Simulation summary

MACE-MPA-0+D3(BJ) (machine-learned potential) run on YLuTa2O8 (P2) finished: volume per atom = 12.1 Å³/atom
DFT (PBEsol) run on CsRbO (F-43m), (001) plane strained biaxially by -1.5%, remaining dimensions unchanged finished: average electron effective mass = 0.33 m0
HSEsol run on InGaSSe, sheet finished: ionization energy = 6.42 eV
optB88-vdW run on LiIrAl2 (Fm-3m) (remark: doubtful: it includes the strain energy of another functional's geometry) finished: formation energy = -0.73 eV per atom